Calculated properties

orthorhombic Ca-Ag-Ga compound CaAgGa (space group Imm2) was studied in r²SCAN, where its interband imaginary permittivity ε″ at 0.5 eV equals 29, its interband imaginary permittivity ε″ at 0.75 eV equals 17, its interband imaginary permittivity ε″ at 1 eV equals 20, its interband imaginary permittivity ε″ at 1.25 eV equals 26, its interband imaginary permittivity ε″ at 1.5 eV equals 37 and its interband imaginary permittivity ε″ at 2 eV equals 20.

Within r2SCAN shifted to the HSE06 gap, monoclinic O6Si2Ti (space group C2/c) is found to have a 589 nm refractive index for polarization 4° off the c-axis of 1.78, a b-axis refractive index at 589 nm of 1.84 and a refractive index n for 589 nm light polarised nearly normal to the b–c plane of 1.88.